DFT results

* a-SiO$_2$ with a surface OH coverage of 4.1 per nm², reaction O-H* + Ru(EtCp)(dmpd) → O-Ru(EtCp)* + Hdmpd (Ru(EtCp)(dmpd) = (2,4-dimethylpentadienyl)(ethylcyclopentadienyl)ruthenium) at a full inhibitor layer of bis(dimethylamino)dimethylsilane (bound by SiMe2(NMe2)2 + H* → SiC4H12N* + C2H7N; 2.1 per nm²), less one molecule per cell,, 1.45 nm² supercell: HSE06-D3(BJ)//r²SCAN+rVV10 (remark: not checked against measurements; from a constrained structure, not a true saddle; one patch of a glass that a learned potential made; the reference layer relaxed to a lower form; the slab has a lower form) TS energy relative to separated reactants 0.33 eV, activation barrier relative to the adsorbed state 1.29 eV, ΔE$_{TS}$, inhibited minus uninhibited surface, each at its best site 0.89 eV